Formula, Method, Remark, Result
"junction between β-Al1.25In0.25Ga0.5O3 and β-In0.25Al0.75GaO3, (001) orientation, at the in-plane lattice constant of β-Al1.25In0.25Ga0.5O3", a dielectric-dependent hybrid with spin–orbit coupling, -, barrier height for electrons going from the first layer to the second layer -0.224 eV; computed bandgap of the first layer 5.997 eV; computed bandgap of the second layer 5.581 eV
"junction between In0.625Al0.375As0.6875Sb0.3125 and In0.875Ga0.125As0.8125Sb0.1875, (001) orientation, at the in-plane lattice constant of InAs", HSE06 with spin–orbit coupling, -, barrier height for electrons going from the first layer to the second layer -0.543 eV; barrier height for holes going from the first layer to the second layer -0.075 eV; computed bandgap of the first layer 0.767 eV; computed bandgap of the second layer 0.149 eV
"junction between Ga0.625In0.375As and AlSb0.1875As0.8125, (110) orientation, at the in-plane lattice constant of InP", HSE06 with spin–orbit coupling, -, barrier height for electrons going from the first layer to the second layer 0.801 eV; barrier height for holes going from the first layer to the second layer 0.227 eV; computed bandgap of the first layer 0.575 eV; computed bandgap of the second layer 1.603 eV
"junction between In0.8125Ga0.1875As0.1875P0.8125 and InP, (001) orientation, at the in-plane lattice constant of InP", HSE06 with spin–orbit coupling, -, barrier height for electrons going from the first layer to the second layer 0.063 eV; barrier height for holes going from the first layer to the second layer 0.127 eV; computed bandgap of the first layer 1.194 eV; computed bandgap of the second layer 1.384 eV
"junction between Ga0.9375In0.0625P and In0.125Al0.8125Ga0.0625P, (001) orientation, at the in-plane lattice constant of AlAs0.25P0.75", HSE06 with spin–orbit coupling, -, barrier height for electrons going from the first layer to the second layer -0.359 eV; barrier height for holes going from the first layer to the second layer 0.494 eV; computed bandgap of the first layer 2.074 eV; computed bandgap of the second layer 2.208 eV
"junction between Pb0.5Ca0.5HfO3 and LaScO3, (001) orientation, at the in-plane lattice constant of Pb0.5Ca0.5HfO3", a dielectric-dependent hybrid with spin–orbit coupling, this method failed a lab check: barrier for electrons, barrier height for electrons going from the first layer to the second layer 0.758 eV
"junction between Cd0.9375Zn0.0625S and Hg0.125Zn0.625Mg0.25Se, (001) orientation, at the in-plane lattice constant of CdS", HSE06 with spin–orbit coupling, -, barrier height for electrons going from the first layer to the second layer 0.355 eV; barrier height for holes going from the first layer to the second layer -0.516 eV; computed bandgap of the first layer 2.124 eV; computed bandgap of the second layer 1.964 eV
In0.1875Ga0.8125As0.4375Sb0.5625/In0.3125Al0.5625Ga0.125Sb on GaSb(001), HSE06 with spin–orbit coupling, -, barrier height for electrons going from the first layer to the second layer 0.908 eV; barrier height for holes going from the first layer to the second layer 0.009 eV; computed bandgap of the first layer 0.240 eV; computed bandgap of the second layer 1.157 eV